Computed values

cesium aluminum sulfate (CsAl(SO$_4$)$_2$) in P$\bar{3}$m1, No. 164 was studied in r2SCAN, where its per-atom electron population of the occupied Cs(5p) states equals 6.0, its band center ε_5p − E$_{VBM}$ of occupied Cs states equals -5.44 eV, its per-atom electron population of the occupied Al(3p) states equals 0.8, its band center ε_3p − E$_{VBM}$ of occupied Al states equals -7.42 eV, its per-atom electron population of the occupied S(3p) states equals 1.2 and its band center ε_3p − E$_{VBM}$ of occupied S states equals -6.47 eV.
Within r2SCAN, Y$_3$Ru$_2$Ga$_4$ in C2/m, No. 12 is found to have a L* (CIELAB colour) of 76, an a* (CIELAB colour) of 0.00, a b* value of 3 and a CIE 1976 a,b chroma of 3.
RbAmI$_6$ in P$\bar{1}$, No. 2 was studied in r2SCAN+rVV10, where its hole mass along an axis tilted 6° from [011] equals 0.66 m_e, its hole mass along an axis tilted 7° from [1$\bar{1}$1] equals 1.3 m_e and its hole effective mass m$_h$* at 24° from the (100) normal equals 5.8 m_e.
Within r2SCAN, V$_2$Fe$_3$Al in Cmmm, No. 65 is found to have an average volume of vanadium atoms by Bader partitioning of 9.9 Å3, an average volume of iron atoms by Bader partitioning of 15.0 Å3 and an average volume of aluminum atoms by Bader partitioning of 6.8 Å3.
Sc$_2$Pd$_9$Sn in P4/mmm, No. 123 was studied in r2SCAN, where its Im ε$_{inter}$ at ħω = 3 eV equals 13 and its Im ε$_{inter}$ at ħω = 5 eV equals 6.9.
As measured, NiMn2O4 (phase not stated) has a saturation moment per atom of 0.25 μB (4.2 K, cation distribution parameter y = 0.93). Within r2SCAN+U, nickel manganite (NiMn$_2$O$_4$) in P1, No. 1 is found to have a net magnetization of 0.94 T.
C$_3$H$_9$Cl$_2$CuNO$_2$ in P2$_1$/c, No. 14 was studied in HSE06, where its computed E$_g$ (direct) equals 3.45 eV.
Within r2SCAN+rVV10, CaIn$_4$Bi$_2$ in P2$_1$/c, No. 14 is found to have a plasma frequency of 3.42 eV, a root mean square (RMS) electron velocity on the Fermi surface of 6.32 ×10⁵ m/s, a product of resistivity and mean free path of 28.5 ×10⁻¹⁶ Ω m², a min. plasma freq. of 2.74 eV, a largest principal value of ω$_p$ of 4.08 eV and a ρλ product along the best axis of 21.5 ×10⁻¹⁶ Ω m².